Calculated properties

compound	space group	case	theory	remark	result
hydroxylated m-HfO2(-111) (2.3 terminal OH and 2.3 μ-OH per nm²)	-	band of the antisymmetric Hf-O stretch of O bonded to three Hf and W (mixed with the Hf-F stretch of F bonded to Hf and W; one mode per cell) at the reacting site after the step O-H* + WF6 → O-WF5* + HF, cell area 1.3 nm²	PBEsol	not checked against measurements; other bonds also changed, which the equation doesn't show; the product may have lower forms	infrared intensity (per cell, field normal to the surface) 1.5 km/mol
adsorbate-free Ta(110)	-	C atom (in C2H5; bonded to 3 H and C, and to Ta of the surface) of reacted ZnEt2 (split into C2H5Zn (on Ta) and C2H5 (on Ta)), adsorbed at a surface density of 0.81 × 10¹⁴ per cm²	PBEsol ΔSCF on r²SCAN+rVV10 geometries	its lab check passed, but had no case like this; other products may be lower	core-level C 1s binding energy (from the Fermi level, calibrated to one measured line) 284.97 eV
gaseous Co(tBu-dad)2	-	name: bis(1,4-di-tert-butyl-1,4-diazabutadiene)cobalt	ωB97M-V//ωB97X-D3(BJ)	spin-contaminated	N 2p share of the extra electron's orbital in the relaxed anion 55 %; C 2p share of the extra electron's orbital in the relaxed anion 37 %; root-mean-square radius of the extra electron's orbital in the relaxed anion 2.0 Å
the sublimation 1/2 Ga2(C5H10N)2(Me)4(s) → GaC7H16N(g) (C5H10N has SMILES [NH-]C1CCCC1)	-	molecular crystal, space group P21, hypothetical packing copied from the Al analogue	rev-vdW-DF2	this method missed its lab check on differences between like compounds	change in zero-point energy on sublimation -6.5 kJ/mol
bare RuAl(110)	-	ordered monolayer of the alkyne C14H26 (R-C≡CH → RCC* + ½ H2, R = dodecyl), 5.32 molecules per nm², 2 per cell	BEEF-vdW on rev-vdW-DF2 geometries	not checked against measurements; r2SCAN+rVV10's magnetism here may be an artefact	reaction energy per molecule (from the uncoated surface and the gas, negative if favourable) -2.13 eV; work function of the uncoated surface 4.91 eV
Y on Mo's site beside a vacancy of Se in free-standing monolayer 2H-MoSe2	-	-	rev-vdW-DF2	not checked against measurements	binding energy (positive if they attract) (between neutral defects) 0.69 eV
α-quartz SiO2	P3221	Ge on Si's site next to interstitial Cu, charge +2, spin 1/2, about C1 symmetry, nucleus: Si with 4 O at 1.57 to 1.69 Å, 2.75 Å from the atom with the most spin	PBEsol on HSE06 geometries	-	net spin on the atom (in its Voronoi cell) -0.001 electrons
[In(C3H4N2)2(OH)(H2O)3]2+ cation in aqueous media	-	octahedral, singlet, ligand bound by 2 ring N, protonated at ring N ×2; ligand, in any protonation state: pyrazole	B3LYP-D4/C-PCM with 12 explicit outer waters	-	mean bond length from In to the ligand's ring N 2.256 Å; mean bond length from In to hydroxide 2.110 Å; mean bond length from In to water 2.245 Å; number of hydrogen bonds donated to the outer waters 9; number of hydrogen bonds accepted from the outer waters 3
orthorhombic Hf0.5Zr0.5O2 film between (001)-oriented tungsten electrodes, with 6.0 extra oxygen atoms per square nanometer	-	O atom (bonded to 1 W at 1.94 Å and 2 Zr at 2.13 to 2.18 Å; 3.2 Å from the defect's centre; 2.0 Å into the orthorhombic Hf0.5Zr0.5O2 from the electrode's outer plane that the polarization points towards) at interstitial N (in the electrode's outer plane that the polarization points towards) in a stack	PBEsol ΔSCF on r²SCAN geometries	atoms' shifts narrowly missed their lab check; one small model of the interface; the stack has a lower, rebuilt form; atoms move off their sites; the shift's zero is unsure by a few tenths of an eV	core-level O 1s binding-energy shift (relative to the mean line 3 to 5.5 Å from the metal in the orthorhombic Hf0.5Zr0.5O2 without the defect) 0.12 eV; initial-state part of the O 1s shift (relative to the mean line 3 to 5.5 Å from the metal in the orthorhombic Hf0.5Zr0.5O2 without the defect) 0.67 eV; final-state (screening) part of the O 1s shift (relative to the mean line 3 to 5.5 Å from the metal in the orthorhombic Hf0.5Zr0.5O2 without the defect) -0.55 eV
silicon (111) surface, initially bare with a (2×2) adatom and rest-atom structure, with 7.8 × 10¹⁴ F atoms/cm² adsorbed	-	reaction F(g) → F(surface), 1.53 nm² surface cell	RPBE//r²SCAN+rVV10	r2SCAN+rVV10 missed its lab check on metals; a rebuilt layer, which a real surface needn't reach	mean reaction energy (from zero up to this coverage) -5.23 eV
gaseous NbFCl4	-	name: tetrachlorofluoroniobium	binary-encounter-Bethe (BEB) theory on G0W0 levels//ωB97X-D3(BJ)	not checked against measurements	electron-impact ionization rate coefficient (Maxwellian electrons, kT = 2 eV) 2.4e-16 m³/s; electron-impact ionization rate coefficient (Maxwellian electrons, kT = 3 eV) 2.7e-15 m³/s; electron-impact ionization rate coefficient (Maxwellian electrons, kT = 5 eV) 2.1e-14 m³/s; electron-impact ionization rate coefficient (Maxwellian electrons, kT = 10 eV) 1.2e-13 m³/s
amorphous Ga2O3	-	O atom (bonded to 3 Ga; 2.65 Å from the defect) at an O vacancy holding two H (charge 0; as two H on metals; the missing O was bonded to 3 Ga; nearest metals Ga at 1.6 Å, Ga at 2.0 Å, Ga at 2.1 Å, Ga at 3.0 Å and Ga at 3.6 Å)	LAK on r²SCAN geometries	such values missed their lab check; a learned potential made the glass	quadrupole coupling C_Q of ¹⁷O 5.64 MHz
Al1 N1 Ti2	P63/mmc	vacancy-assisted Ir migration, occupying the Al lattice site, associated with a missing Al atom	RPBE on r²SCAN geometries	the same calculation in r2SCAN missed its lab check	activation energy of diffusion at a fixed vacancy concentration 0.79 eV
theta-Al2O3	-	Mg replacing Al, charge 0, spin 1/2, on the Al site with 6 O at a mean 1.93 Å, about C1 symmetry, nucleus: O with 2 Al at 1.83 to 1.96 Å and 1 Mg at 2.12 Å, with the most spin	HSE06	HSE06, which gave the structure, may spread the hole too far	isotropic ¹⁷O hyperfine coupling a -50.2 MHz; axial ¹⁷O hyperfine coupling b (A∥ = a + 2b) -121 MHz; quadrupole coupling eQVzz/h of ¹⁷O -13.7 MHz; field-gradient asymmetry η 0.32; net spin on the atom (in its Voronoi cell) 0.799 electrons; net s spin on the atom (in its PAW sphere) 0.012 electrons
gaseous LaCl3(OMe2)	-	name: trichloro(dimethyl ether)lanthanum	binary-encounter-Bethe (BEB) theory on G0W0 levels//ωB97X-D3(BJ)	not checked against measurements	total electron-impact ionization cross section at 100 eV 22.6 Å²; total electron-impact ionization cross section at 200 eV 17.6 Å²; total electron-impact ionization cross section at 500 eV 10.2 Å²; total electron-impact ionization cross section at 1000 eV 6.12 Å²
amorphous In-Ga-Zn oxide (In:Ga:Zn = 1:4:1)	-	Ga atom (bonded to 4 O at 1.81 to 1.89 Å), defect-free, quenched sample 4	r²SCAN with semicore states	such values missed their lab check; a learned potential made the glass	quadrupole coupling C_Q of ⁷¹Ga 20.6 MHz
interstitial Mg in amorphous Zn2SiO4	-	E_F = (E_VBM + E_CBM)/2	r²SCAN+rVV10 on r²SCAN geometries	not checked against measurements; a learned potential made the glass	most stable charge state 2 e
SiF2(ads) → SiF(ads) + F(ads) on the Ir(100) surface	-	-	rev-vdW-DF2	-	F-Si distance in the transition state (breaking bond) 2.39 Å; magnitude of the transition state's imaginary frequency (rigid slab) 126 cm-1; net Bader charge on the adsorbate in the transition state 0.30 e; zero-point correction to the forward barrier -0.03 eV
Mo1 P1	P-6m2	freestanding 0.65-nm-thick (11-20)-oriented thin film, 4 atomic planes, ordered array of 5.6 Cl adatoms per nm² on the upper surface, at 300 K, current flow in the [0001] direction	PBEsol + non-self-consistent spin-orbit coupling on rescaled r²SCAN geometries	not checked against measurements; functionals differ widely on its moments; the adsorbed atoms are so close that they probably repel and overlap	ballistic conductance per width (Fermi level shifted by -0.2 eV) 4.10 G₀/nm; ballistic conductance per width (Fermi level shifted by -0.1 eV) 4.42 G₀/nm; ballistic conductance per width (Fermi level shifted by +0.1 eV) 4.42 G₀/nm; ballistic conductance per width (Fermi level shifted by +0.2 eV) 5.15 G₀/nm
the first transition state in the aqueous cleavage of the Si-O bond of Si(CH3)(OH)2-OSiH3 (a cluster model of a low-k organosilicate) by OH⁻	-	6 further explicit waters, etchant at 1 mol/L, associative path; at this point: Si-O forms	B3LYP-D4/C-PCM	-	Si-O distance (bond to the leaving group) 1.695 Å; magnitude of the imaginary frequency 170 cm-1; Si-O distance (forming bond) 2.321 Å; angle between the forming bond and the bond to the leaving group 172 degrees
a-InGaZnO4 at a low density of 4.75 g/cm³	-	In atom (neighbours O at 2.07, 2.10, 2.11, 2.23, 2.41 and 2.54 Å; nearest metal In at 3.13 Å; 5.54 Å from the defect) at an O vacancy holding one H (charge 0; as H on metal; the missing O was bonded to 3 In; nearest metals In at 2.3 Å, In at 2.3 Å, In at 3.0 Å, Zn at 3.2 Å and Ga at 3.2 Å)	HSE06 on r²SCAN geometries	not checked against measurements; a learned potential made the glass; this method's Ga and In couplings were 30 to 70% too small in two measured radicals; the isotropic part lacks core polarization; this form is never the stable one in HSE06	isotropic ¹¹⁵In hyperfine coupling 74.8 MHz; principal ¹¹⁵In hyperfine value (smallest in size) 73.8 MHz; principal ¹¹⁵In hyperfine value (middle in size) 74.7 MHz; principal ¹¹⁵In hyperfine value (largest in size) 75.9 MHz
(110) surface of copper, initially bare, with 11.2 bromine atoms added per square nanometer	-	recoil ejection of Br from the surface, PKA: Br with 4 Br–Cu bonds to the surface, depth from topmost atom: 2.79 Å, direction: outward normal, cell: 0.72 nm², temperature: 0 K	PBEsol on r²SCAN geometries	the same calculation in r2SCAN missed its lab check on differences between elements' cohesive energies	frozen-atom removal energy (to take neutral Br far away with every atom frozen) 3.56 eV
ordered Ga0.5Al0.5Sb	P-4m2	Er replacing Ga, alloy with an ordered atomic arrangement	r²SCAN+rVV10	-	Bader charge of the Er atom (defect charge 0) 1.61 e
Hf1 O4 Si1	I41/amd	Ta replacing Si	HSE06	spin-orbit coupling matters here, and is left out; less sure for a partly filled d or f shell; the host's gap may be too narrow; this method missed its lab check	transition level above valence band (+1/0) 5.26 eV; transition level below conduction band (+1/0) 1.98 eV; transition level above valence band (0/-3) 6.34 eV; transition level below conduction band (0/-3) 0.91 eV; transition level above valence band (-3/-4) 6.37 eV; transition level below conduction band (-3/-4) 0.87 eV